According to r2SCAN+rVV10, polar orthorhombic (Pca21) Hf₀.₅Zr₀.₅O₂ with Ge on 6.25% of the cation sites (0% biaxial strain relative to the polar phase's (111) plane, lowest-energy orientation for this phase, one Hf₁₅Zr₁₅Ge₂O₆₄ SQS cell) has an ECN of Ge of 5.6, an average bond length lav of Ge of 1.920 Å, an ECN of Hf of 6.5, an average bond length lav of Hf of 2.118 Å, an ECN of Zr of 6.6 and an average bond length lav of Zr of 2.137 Å.